Calculated properties

Crystal & Space group & Case & Method & Strain energy E$_{s}$ [meV atom⁻¹] & Average of the two in-plane principal stresses (tension taken as positive) [GPa] \\
\hline
Sn3Ge4Si3 & Cm & -3% biaxial strain in the (001) plane, other dimensions held & GFN1-xTB (tight binding) & 23.80 & -5.118 \\
ordered Zr$_{0.5}$Ti$_{0.5}$Si & Pmn2$_{1}$ & +2% biaxial strain parallel to (010), zero out-of-plane strain & PET-OMat-S (machine-learned potential) & 13.24 & 6.241 \\